Q: What does r2SCAN give for a Zn atom (bonded to 4 O; 3.68 Å from the defect) at interstitial H (charge -1; as H on metal; nearest metals Zn at 1.7 Å, In at 1.8 Å, Zn at 2.6 Å, Ga at 3.2 Å and Zn at 3.2 Å) in amorphous multicomponent oxide with In, Ga and Zn cations in a mole ratio of 1:1:4 (remark: not checked against measurements; a learned potential made the glass; usually not the lowest form at this charge; without the cell's charged background, about 0.2 eV higher per unit of positive charge; with the core hole its sign may differ)?
A: The ΔE_B(Zn 1s, initial state) with respect to the pristine-film Zn average is -0.41 eV and the initial-state chemical shift of the Zn 1s XPS binding energy from the same atom's defect-free value is 0.11 eV.

Task: estimate the optB88-vdW//rev-vdW-DF2 result for the reaction CCN* → C2* + N* on Si-terminated PtSi(011) (axes b < a < c) (remark: not checked against measurements; the surface itself rearranges).
Answer: reaction energy with each species adsorbed separately 1.81 eV

Q: What does r2SCAN give for polar orthorhombic (Pca21) Hf0.5Zr0.5O2 with Mg on 6.25% of the cation sites and compensating vacancies on 3.12% of the O sites ((001) film at 0% biaxial strain, one quasi-random Hf15Zr15Mg2O62 cell, single domain, axis 1 the long one and 3 along the polarization as counted from fluorite) (remark: not checked against measurements)?
A: The stiffness tensor element c44 is 74 GPa, the stiffness tensor element c55 is 73 GPa and the stiffness tensor element c66 is 101 GPa.

Task: estimate the harmonic transition-state theory on optB88-vdW//rev-vdW-DF2 result for Ru–PF3 bond cleavage in adsorbed Ru(PF3), giving Ru* + PF3*, on Ru(0001) (remark: the same calculation in rev-vdW-DF2 missed its lab check on barriers; a bond is so stretched that an adsorbate may be little more than its pieces; a ligand is bound by another atom than usual).
Answer: log10 k_fwd (s⁻¹) at 200 °C 7.9, log10 k_fwd (s⁻¹) at 300 °C 8.8 and log10 k_fwd (s⁻¹) at 400 °C 9.4

Q: What does r²SCAN ΔSCF give for a Zn atom (neighbours O at 1.89, 1.95, 2.01 and 2.04 Å; nearest metal In at 2.99 Å; 3.77 Å from the defect) at interstitial H (charge +1; as a hydroxyl; nearest metals Ga at 2.3 Å, In at 2.6 Å, Ga at 2.6 Å, Zn at 2.7 Å and Ga at 2.9 Å) in InGaZnO4 in the amorphous phase (remark: not checked against measurements; a learned potential made the glass; without the cell's charged background, about 0.2 eV higher per unit of positive charge)?
A: The Zn 2p binding energy relative to the average for zinc in the defect-free film is -0.22 eV.

Q: What does ωB97M-V//ωB97X-D3(BJ) give for the product complex of the gas-phase silylation Ir(Me-amd)(CO)2 + SiH4 → Ir(SiH3)(CO)2 + HMe-amd (singlet; HMe-amd: N,N'-dimethylacetamidine, Me-amd: N,N'-dimethylacetamidinate) (remark: not checked against measurements)?
A: The relative enthalpy at 298 K (vs. separated reactants) is -63.7 kJ mol⁻¹.

Task: estimate the PBE0-D3(BJ)//ωB97X-D3(BJ) result for gaseous VOBr3 (name: tribromooxovanadium) (remark: not checked against measurements).
Answer: ionisation energy (vertical) 10.49 eV, adiabatic ionisation energy 10.45 eV, vertical EA 3.10 eV, electron affinity (adiabatic) 3.61 eV and anion VDE 3.99 eV

Q: What does r²SCAN+rVV10 give for the (-111) surface of monoclinic ZrO2, bare at first, after ligand exchange of 0.8 O per nm² at a ratio of 2 Br per O (1.33 nm² cell) (remark: from a provisional projection)?
A: The mean ICOHP of the intact Zr–O back bonds before modification, for surface Zr bonded to 1 Br of the added atoms is -3.97 eV and the mean ICOHP of the intact Zr–O back bonds after modification, for surface Zr bonded to 1 added Br is -4.07 eV.